{"formula": "MoSi₂(110)/Si(111) interface with Bi substituted for Si", "case": "1.95×10¹⁴ cm⁻²", "xc": "r2SCAN meta-GGA", "remark": "a lone dopant may differ; an idealized interface; this method failed its lab check", "electron barrier [eV]": 0.19, "hole barrier [eV]": 0.59}
{"formula": "SrVO₃/Si(110) stack", "xc": "r2SCAN meta-GGA", "interface energy [J/m²]": -2.31}
{"formula": "GdSb(100) on a MgSe(100) substrate", "xc": "r²SCAN+rVV10", "shortest distance across [Å]": 3.13, "interface dipole [eV]": 0.24}
{"formula": "CuPd(110)/In₂O₃(0001) (corundum structure) stack", "xc": "r²SCAN+rVV10", "remark": "this method failed a lab check: a work of adhesion's change between two substrates", "work of separation [J/m²]": 1.63, "work of adhesion (at most twice the metal's surface energy) [J/m²]": 1.63, "contact angle [degrees]": 99}
{"formula": "hexagonal La(0001) on a Ca₃SiO(110) substrate", "xc": "r²SCAN+rVV10", "shortest distance across [Å]": 2.69, "interface dipole [eV]": 0.91}
{"formula": "Cc Cu2GeS3(010) on F-43m InAs(110)", "xc": "r²SCAN+rVV10", "work of separation [J/m²]": 0.63, "shortest distance across [Å]": 2.30, "interface dipole [eV]": 0.88}
{"formula": "CdCN₂(011̄2) contacted by PdTe(101̄0)", "xc": "r²SCAN+rVV10 with HSE06 band edges", "remark": "this method failed a lab check: a barrier's change between two metals on one substrate", "electron barrier [eV]": 2.92, "hole barrier [eV]": 0.67}
{"formula": "interfacial Cd occupying Ga or In lattice sites in the In₀.₂₅Ga₀.₇₅N/GaN(0001) heterostructure", "case": "2.85×10¹⁴ cm⁻²", "xc": "r2SCAN meta-GGA", "remark": "a nearly equal site gives another shift", "energy relative to the main interface site (in place of In, in the interior of In0.25Ga0.75N) [eV]": -0.06}